compound, space group, theory, remark, lowest q = 0 optical phonon frequency ν_opt (minus sign if imaginary) [cm-1]
CoCuSi₄, "R-3m, #166", SevenNet-0 (machine-learned potential), doubtful: it relaxed to a cell whose proportions differ from the given one's by over 8%, 73.15
In₂Ga₃P₅, "R3m, #160", PET-OMAD-S+D3(BJ) (machine-learned potential), -, 40.03
NiCu4Al5, Cm, MACE-MPA-0 (machine-learned potential), -, 105.2
PtNiGeSi, "P4mm, #99", PBEsol, -, 88.23
FeNiSi2, Pmn21, PBEsol, -, 141.8
Ta₂NbC₂Si, "I4mm, #107", PET-OMat-S (machine-learned potential), -, 82.17
HfTiGe2Si2, C2, PET-MAD-S 1.6 (machine-learned potential), -, 105.6
SnSb₂Se₂Te₂, "R3m, #160", rVV10, -, 32.81